Simulation summary

clean AlN(10-10), reaction N2H4(g) → NH2* + NH2* (dissociative adsorption; NH2 goes to the Al atom and NH2 to the N atom) at two bonded surface atoms (bare Al and bare N), 1.23 nm² cell
functional: transition-state theory on RPBE//r2SCAN+rVV10
remark: r2SCAN+rVV10 missed its lab check on barriers; a lower path may exist; a spin crossing wasn't calculated; one fragment hasn't reached its own site
log10 k (s⁻¹) for barrier crossing from the adsorbed state, 1100 °C: 11.4
log10 k (s⁻¹) for barrier crossing from the adsorbed state, 1350 °C: 12.0
log10 k (s⁻¹) for barrier crossing from the adsorbed state, 1600 °C: 12.5

β-Si3N4(0001) with a mixed termination of 6.0 NH2 nm⁻² and 6.0 NH nm⁻², etch step (*N)2(*NH)Si(CH3) + HF(g) + H2O(g) → (*N)2SiF(CH3)···*NH2 + H2O(g) (HF adding across the Si-N back bond (to *NH), with H2O as the proton's relay), simulation cell of 1.50 nm²
functional: transition-state theory on HSE06-D3(BJ)//r2SCAN+rVV10 with a CCSD(T) cluster correction
remark: r2SCAN+rVV10 missed its lab check on barriers; a proton is already shared or passed in the adsorbed state; the products lie above the transition state
log₁₀ of the surface reaction rate constant k (s⁻¹) from the adsorbed state at 25 °C: -11.3
log₁₀ of the surface reaction rate constant k (s⁻¹) from the adsorbed state at 250 °C: -1.5
log₁₀ of the surface reaction rate constant k (s⁻¹) from the adsorbed state at 600 °C: 3.7

hydroxylated α-cristobalite SiO2(101) (single silanols, 4.9 OH/nm²), reaction O-Si(SiCl3)Cl2* + glycol → O-Si(SiCl3)Cl(OCH2CH2OH)* + HCl (co-reactant's ligand exchange; following O-H* + Si2Cl6 → O-Si(SiCl3)Cl2* + HCl; the grafted Si is bonded to one O of the surface; SiCl3 = trichlorosilyl), in-plane supercell area of 1.63 nm²
functional: transition-state theory on rev-vdW-DF2//r2SCAN+rVV10
remark: r2SCAN+rVV10 missed its lab check on barriers; a higher saddle may lie on the way
log10 k for the surface reaction of the adsorbed reactant (k in s⁻¹, 300 °C): 8.0
log10 k for the surface reaction of the adsorbed reactant (k in s⁻¹, 400 °C): 8.6

amorphous Al2O3 with 7.2 OH per nm², reaction O-H* + WF6 → O-WF5* + HF (first ligand exchange), 1.11 nm² cell
functional: transition-state theory on r2SCAN+rVV10
remark: this method missed its lab check on barriers; one patch of a glass that a learned potential made; other bonds change too; the products lie above the transition state
log10 k (s⁻¹) for barrier crossing from the adsorbed state, 100 °C: 7.5
log10 k (s⁻¹) for barrier crossing from the adsorbed state, 200 °C: 8.4
log10 k (s⁻¹) for barrier crossing from the adsorbed state, 300 °C: 9.1
log10 k (s⁻¹) for barrier crossing from the adsorbed state, 400 °C: 9.5

otherwise clean 2×1-reconstructed Ge(001) under an in-plane strain of −3.0%, reaction PH2* → PH* + H* (decomposition of an adsorbed fragment; the group's H moves to a surface Ge atom that is two bonds from its site, and its P atom bonds to a surface Ge atom that is two bonds from its site) at the two atoms of one dimer (Ge-PH2 and Ge-H), A = 2.41 nm² per surface cell
functional: transition-state theory on r2SCAN+rVV10
remark: this method missed its lab check on barriers; may be too high, as neighbouring dimers tilt alike at a saddle
log10 of k in 1/s for the activated step at a temperature of 300 °C: 2.2
log10 of k in 1/s for the activated step at a temperature of 400 °C: 3.8
log10 of k in 1/s for the activated step at a temperature of 500 °C: 5.0

hydroxylated monoclinic HfO2(-111) with 2.3 terminal and 2.3 bridging OH/nm², reaction Fe(CO)5 → Fe(CO)4* + CO (neutral ligand's displacement), A = 1.31 nm² per surface cell
functional: transition-state theory on rev-vdW-DF2//r2SCAN+rVV10
remark: not checked against measurements
log10 k (s⁻¹) for barrier crossing from the adsorbed state, 300 °C: 2.0
log10 k (s⁻¹) for barrier crossing from the adsorbed state, 400 °C: 3.7

Si(100)-2×1 saturated with coadsorbed NH2 and H (one pair per dimer, all NH2 on one side of the row), reaction N-H* + ZrCp(NMe2)3 → N-Zr(C5H5)(NMe2)2* + HNMe2 (first ligand exchange), in-plane supercell area of 1.18 nm²
functional: transition-state theory on r2SCAN+rVV10
remark: this method missed its lab check on barriers
log10 k for the surface reaction of the adsorbed reactant (k in s⁻¹, 100 °C): 7.3
log10 k for the surface reaction of the adsorbed reactant (k in s⁻¹, 200 °C): 8.1
log10 k for the surface reaction of the adsorbed reactant (k in s⁻¹, 300 °C): 8.7
log10 k for the surface reaction of the adsorbed reactant (k in s⁻¹, 400 °C): 9.1

Si0.5Ge0.5(100)-(2×1) slab whose dimer atoms each carry one H, reaction Si-H* + Si2Cl6 → Si-Si(SiCl3)Cl2* + HCl (ligand exchange on a hydrogen-ended surface; SiCl3 = trichlorosilyl), A = 1.22 nm² per surface cell
functional: transition-state theory on HSE06-D3(BJ)//r2SCAN+rVV10
remark: not checked against measurements; one random arrangement of the alloy
log10 k (s⁻¹) for barrier crossing from the adsorbed state, 300 °C: -2.5
log10 k (s⁻¹) for barrier crossing from the adsorbed state, 400 °C: -0.1